We ran DFT-r2SCAN on the (100) surface of NbWMo2 (space group Immm) (9.5 Å film) and found that its electron work function is 4.01 eV.

When tin incorporated on the indium sublattice in Al2 Ga1 In1 Sb4 (space group I-4) (1 in 5) is calculated with DFT-r2SCAN, the a-axis length is 6.276 Å, the c lattice constant is 12.56 Å, the mean dopant-site bond length (CN = 4) is 2.850 Å and the per-atom volume change ΔV/V0 is 1.060 %.